First-principles data

According to r2SCAN+rVV10, the reaction Hf-N + H2 → Hf-H + H-N of one molecule with one Hf-N bond in amorphous Hf2Si2O5N2 (at one 2.05 Å bond picked for a low product, with the attacked Hf bonded to 3 N and 3 O, and the leaving N to 1 Si and 2 Hf at angles of 116° and 130° to the bond, with the molecule beside it, before it reacts) (remark: a learned potential made the glass) has a separation between the Hf under attack and the departing N of 2.07 Å, a distance between the attacked Hf and the attacking H of the molecule of 2.32 Å, a distance between the attacking H of the molecule and the transferred H of 0.76 Å and an internuclear distance r from the migrating H to the leaving-group N of 2.76 Å.